{"formula": "HfN (hafnium(III) nitride)", "sg": "Fm-3m", "case": "silicon atoms randomly occupying hafnium lattice sites, 2.9 defects per 100 lattice sites, i.e. 6% of the Hf sublattice", "xc": "PBEsol", "shortest distance from Si to the nearest Si [Å]": 2.87, "shortest distance from Si to the nearest Hf [Å]": 2.96, "shortest distance from Si to the nearest N [Å]": 1.82, "shortest distance from Hf to the nearest Hf [Å]": 3.10, "shortest distance from Hf to the nearest N [Å]": 2.19, "shortest distance from N to the nearest N [Å]": 2.73}
{"formula": "Ni2Si", "sg": "Pnma", "case": "randomly placed Ni vacancies, 3.1 per 100 lattice sites, or 5% of the Ni sites", "xc": "PBEsol", "shortest distance from Si to the nearest Si [Å]": 2.78, "shortest distance from Si to the nearest Ni [Å]": 2.23, "shortest distance from Ni to the nearest Ni [Å]": 2.47}